Simulation summary

At the r2SCAN+rVV10 level, the etch step (*Ge)2(*GeCl)SiCl + Cl2(g) → (*Ge)2SiCl2 + *GeCl2 (Cl2 breaking the Si-Ge dimer bond) on Cl-covered Si0.5Ge0.5(100) surface (2×1, 1 Cl on each dimer atom) (attack on the 2.46 Å bond of the Si with pre-reaction bonds to Cl (2.04 Å) and Ge (2.38, 2.39, 2.46 Å), in a cell of 1.22 nm²) (remark: one random arrangement of the alloy) shows a length of the newly formed Si–Cl bond in the product of 2.08 Å and a length of the newly formed Ge–Cl bond in the product of 2.24 Å.

At the r2SCAN+rVV10 level, the reaction Si-H* + AlCl3 → Si-Cl* + AlHCl2 (ligand's swap with surface hydrogen) on H-terminated Si(100)-(2×1) with one H per dimer atom (slab area 1.18 nm² per cell) shows a length of the newly formed Si–Cl bond in the product of 2.08 Å.